{"formula": "LaAlGe (lanthanum aluminum germanide)", "sg": "I4_1md", "case": "neutral Ge vacancy, 30 atoms/cell", "xc": "r2SCAN meta-GGA", "mean density of states in a window of roughly ±0.4 eV centred on EF [states/eV per atom]": 0.355}
{"formula": "(110)-oriented tetragonal germanium disulfide surface", "sg": "I-42d", "case": "film 9.8 angstroms in thickness", "xc": "PBEsol+D3(BJ)", "E_vac − E_CBM [eV]": 4.4}
{"formula": "ordered Ba0.5Ca0.5Hf0.5Zr0.5O3", "sg": "I-4", "xc": "mBJ", "remark": "doubtful", "hole eff. mass (directional harmonic avg.) [m_0]": 1.698}
{"formula": "AgBiLiNbO6", "sg": "R3", "xc": "GGA-PBEsol", "remark": "doubtful: the gap is so narrow that the bands may be inverted", "electron effective mass [m_0]": 1.31}
{"formula": "CGeSi2", "sg": "P-4m2", "xc": "GGA-PBE", "mean density of states in a window of roughly ±0.4 eV centred on EF [states/eV per atom]": 0.186}
{"formula": "Cd2O4Zr", "sg": "I4_1/amd", "case": "Cl incorporated on the O sublattice, on 1 of 16 sublattice sites", "xc": "GGA-PBE", "lattice parameter along the a axis [Å]": 6.782, "cell parameter along the c axis [Å]": 9.402, "mean distance between the dopant and the closest atom [Å]": 2.718, "volumetric strain based on volume per atom [%]": 5.936}
{"formula": "(0001)-oriented Mn3Pt surface", "sg": "P6_3/mmc", "case": "film 7.9 angstroms in thickness", "xc": "r2SCAN meta-GGA", "remark": "doubtful", "E_vac − EF [eV]": 5.3}
{"formula": "ordered SnS0.5Se0.5", "sg": "Pmc2_1", "case": "2D form, 4 layers thick", "xc": "rev-vdW-DF2", "remark": "doubtful", "VBM depth below vacuum [eV]": 4.6}